At the DFT (r2SCAN) level, tetragonal Ca₂Ge₃HfIr₄ in P4̄m2, tetragonal shows a 5d orbital population per Hf atom (occupied states) of 3.0, an E_F-referenced center of mass of the occupied Hf 5d partial DOS of -3.17 eV, a 5d orbital population per Ir atom (occupied states) of 8.2, an E_F-referenced center of mass of the occupied Ir 5d partial DOS of -3.05 eV, a 4s orbital population per Ge atom (occupied states) of 1.4 and an E_F-referenced center of mass of the occupied Ge 4s partial DOS of -9.66 eV.
According to r2SCAN+rVV10, cubic Fr₂I₆Re in Fm3̄m, cubic has a 5d orbital population per Re atom (occupied states) of 5.6, an occupied Re 5d band centre relative to the VBM of -2.58 eV, a 5p orbital population per I atom (occupied states) of 5.4 and an occupied I 5p band centre relative to the VBM of -1.60 eV.
At the DFT (r2SCAN) level, monoclinic InZnZr in C2/m, monoclinic shows a 5p orbital population per In atom (occupied states) of 2.7 and an E_F-referenced center of mass of the occupied In 5p partial DOS of -2.79 eV.
According to DFT (r2SCAN), orthorhombic Hg₂Zn₂O₂(SeO₄)₂·H₂O in Pbcm, orthorhombic has a 5d orbital population per Hg atom (occupied states) of 9.8, an occupied Hg 5d band centre relative to the VBM of -4.74 eV, a 3d orbital population per Zn atom (occupied states) of 9.9, an occupied Zn 3d band centre relative to the VBM of -3.91 eV, a 1s orbital population per H atom (occupied states) of 0.4 and an occupied H 1s band centre relative to the VBM of -7.06 eV.